DFT results

WNbS4 (#38) | DFT-LDA (remark: doubtful: it includes the strain energy of another functional's geometry) | formation energy -1.12 eV/atom
Mg4Cd2TeSe5 (P1) | DFT (r2SCAN) | formation energy -1.17 eV/atom
Ca2NF (Fd-3m) | hybrid DFT (HSE06) | formation energy -2.06 eV/atom
SnRhZrLi (#216) | SevenNet-l3i5 (machine-learned potential) | formation energy -0.71 eV/atom
Ga5NAs4 (I-4m2) | r²SCAN+D4+SOC | formation energy -0.31 eV/atom
AlZn2LiO4 (#121) | hybrid DFT (HSE06) | formation energy -2.20 eV/atom
Lu2Ac2Te3S3 (#8) | DFT (r2SCAN) | formation energy -2.08 eV/atom
Hg3S2Se (#71) | hybrid DFT (HSE06) | formation energy -0.04 eV/atom
BeCd2S2Te (#119) | DFT (r2SCAN) | formation energy -0.69 eV/atom
Cu3AuPd2 (#123) | PET-OMAD-S (machine-learned potential) | formation energy -0.10 eV/atom
SnPb5Si4Ge2 (Cm) | vdW-DF2 (remark: doubtful: it includes the strain energy of another functional's geometry) | formation energy 0.35 eV/atom
Al4P3As (R-3m) | DFT-LDA | formation energy -0.36 eV/atom
PdNi4Zn5 (P4/mmm) | DFT (r2SCAN) | formation energy -0.31 eV/atom
Ta2TiSiC4 (P3m1) | hybrid DFT (HSE06) | formation energy -0.09 eV/atom
AlSc2Y2N5 (#71) | DFT (PBEsol) | formation energy -1.67 eV/atom
cubic perovskite BaNbO3 (Pm-3m) | DFT (r2SCAN) | formation energy -3.12 eV/atom